Calculations on the initial uptake of RuO4 after the inhibitor 1,3-dimethylimidazol-2-ylidene (100 Pa; a full layer wherever it stays) on uncovered TiN(100) compared with amorphous SiO2 having an OH density of 4.1 nm⁻² (at 10 Pa precursor) with transition-state theory on rev-vdW-DF2//r²SCAN+rVV10 (no better than guessing on published processes) (remark: this method missed its lab check on sticking probabilities; first steps on ideal surfaces, not a film's selectivity; one patch of a glass that a learned potential made; the limits are for a further step that takes 1 s or no time; the slab has a lower form; this approach missed its lab check on selectivity; uptake on SiO2 may be too high; uptake on TiN(100) is rough) yield a lower limit of log10 of the uptake rate on TiN(100) over that on SiO2 (350 °C) of 9.6 and a upper limit of log10 of the uptake rate on TiN(100) over that on SiO2 (350 °C) of 21.9.